DFT results

Within RPBE//rev-vdW-DF2, the reaction HCHO* → HCO* + H* on Ru(0001) precovered with 0.6 cymene per nm² (1.59 nm² cell, cymene: p-cymene) (remark: the clean surface's cell may differ in width) is found to have an ETS(covered) − ETS(clean), both relative to the gas phase of 0.04 eV.

the reaction Rh(CH2CHCHCH2)(Cp)* → Rh(CH2CHCHCH)(Cp)* + H* on Rh(111) precovered with 7.6 CO per nm² (in-plane cell area 1.57 nm²) was studied in rev-vdW-DF2 (remark: this method missed its lab check on clean surfaces' barriers; only an estimate, as no saddle converged; it binds differently on the clean surface), where its ETS(covered) − ETS(clean), both relative to the gas phase equals 0.67 eV.